At the optB88-vdW//r2SCAN+rVV10 level, TiI4 adsorbed on a full inhibitor layer of butanethiol (bound by BuSH → C4H9S* + ½ H2; 5.6 per nm²), less one molecule per cell, on bare TiN(100) (1.78 nm² cell) (remark: not checked against measurements; the reference layer relaxed to a lower form) shows a molecular E_ads, negative for exothermic adsorption of -0.73 eV.
According to optB88-vdW//r2SCAN+rVV10, bis(ethylcyclopentadienyl)ruthenium adsorbed on a full inhibitor layer of butanethiol (bound by BuSH + OH* → C4H9S* + H2O; 3.8 per nm²) on disordered RuO2 layer on Ru(0001), with 3.8 OH per nm² (a model of ruthenium's native oxide) (1.57 nm² cell) (remark: not checked against measurements; its electronic state is in doubt; one patch of a glass that a learned potential made) has a molecular E_ads, negative for exothermic adsorption of -0.90 eV.
At the r2SCAN+rVV10 level, the reaction O-H* + HfCp(OMe)3 → O-Hf(OMe)3* + CpH (HfCp(OMe)3 = (cyclopentadienyl)trimethoxohafnium) at a full inhibitor layer of acetic acid (bound by AcOH + OH* → C2H3O2* + H2O; 6.7 per nm²), less one molecule per cell, on amorphous HfO2 with 6.7 OH per nm² (1.19 nm² cell) (remark: a surface atom is drawn up, over an unknown barrier; an unconfirmed saddle; one patch of a glass that a learned potential made) shows a transition-state H–C distance (reacting atoms) of 1.24 Å, a transition-state Hf–O distance (reacting atoms) of 2.07 Å, a transition-state O–H distance (reacting atoms) of 1.44 Å, a rTS(Hf–C), shortest of 5 reacting contacts of 2.79 Å and a reacting Hf-C distance at the transition state, longest of 5 of 3.47 Å.
At the transition-state theory on r2SCAN+rVV10 level, the reaction Si-H* + B2H6 → Si-B2H5* + H2 on Si0.5Ge0.5(100)-(2×1), with one H on each dimer atom (1.22 nm² cell, gas at 10 Pa) (remark: this method missed its lab check on sticking probabilities; an approximate top, which may be no true saddle; one random arrangement of the alloy; with estimated vibrations) shows a log10 of the net turnover frequency in s⁻¹ at 150 °C, neglecting competing reactions of -15.0, a log10 of the net turnover frequency in s⁻¹ at 250 °C, neglecting competing reactions of -11.7, a log10 of the net turnover frequency in s⁻¹ at 350 °C, neglecting competing reactions of -9.5 and a log10 of the net turnover frequency in s⁻¹ at 450 °C, neglecting competing reactions of -7.8.
According to optB88-vdW//r2SCAN+rVV10, the reaction Si-H* + Ru(tmm)(CO)3 → Si-Ru(CO)3(tmm·H)* (Ru(tmm)(CO)3 = tricarbonyl(trimethylenemethane)ruthenium) on hydrogen-terminated silicon (110) surface with one H atom on each topmost Si (surface cell area 1.25 nm²) (remark: r2SCAN+rVV10 missed its lab check on barriers; from a constrained structure, not a true saddle) has a transition-state energy relative to the adsorbed state of 1.66 eV and an apparent activation energy relative to the separated reactants of 1.15 eV.
At the HSE06-D3(BJ)//r2SCAN+rVV10 level, the reaction [C7H5O2]* + MoCl5 → Cl* + [C7H5O2]MoCl4* at a full inhibitor layer of benzoic acid (bound by PhCOOH + OH* → C7H5O2* + H2O; 4.5 per nm²), less one molecule per cell, on amorphous Al2O3 with 7.2 OH per nm² (1.11 nm² cell) (remark: not checked against measurements; a chelated product may be lower; a product has no bond to the surface, and might desorb; one patch of a glass that a learned potential made; other bonds change too; the slab has a lower form) shows an adsorbed-product state energy with respect to the isolated reactants of 0.12 eV.
At the transition-state theory on r2SCAN+rVV10 level, the reaction O-H* + HfCl4 → O-HfCl3* + HCl at a full inhibitor layer of (dimethylamino)dimethyl(octyl)silane (bound by SiMe2(nOct)(NMe2) + H* → SiC10H23* + C2H7N; 2.8 per nm²) on a-SiO2 with an OH site density of 4.1 sites/nm² (1.45 nm² supercell, gas pressure 10 Pa) (remark: not checked against measurements; one patch of a glass that a learned potential made; the slab has a lower form; with estimated vibrations) shows a log10 of the net turnover frequency in s⁻¹ at 150 °C, neglecting competing reactions of -18.3, a log10 of the net turnover frequency in s⁻¹ at 250 °C, neglecting competing reactions of -15.0 and a log10 of the net turnover frequency in s⁻¹ at 350 °C, neglecting competing reactions of -12.8.
According to transition-state theory on r2SCAN+rVV10, the reaction C2F3O2* + H2 → CF3COOH + H* at a full inhibitor layer of CF3COOH (bound by CF3COOH → C2O2F3* + ½ H2; 6.1 per nm²) on bare Cu(111) slab (1.48 nm² supercell, gas pressure 10 Pa) (remark: this method missed its lab check on layers' densities and losses) has a log10 of the net turnover frequency in s⁻¹ at 150 °C, neglecting competing reactions of -5.9, a log10 of the net turnover frequency in s⁻¹ at 250 °C, neglecting competing reactions of -4.3, a log10 of the net turnover frequency in s⁻¹ at 350 °C, neglecting competing reactions of -3.2 and a log10 of the net turnover frequency in s⁻¹ at 450 °C, neglecting competing reactions of -2.4.